Simulation summary

perovskite CaTiO3:Zn,Nb (1 Zn_Ti + 2 Nb_Ti per 8 f.u.) (lowest arrangement found, stress-free, space group P1, pseudocubic axes a ≤ b ≤ c) was studied in PBEsol on r2SCAN+rVV10 geometries (remark: not checked against measurements), where its mean Z*_aa(O) equals -2.92 e, its average Z*_bb(O) equals -2.93 e and its average c-axis Born charge of oxygen equals -2.89 e.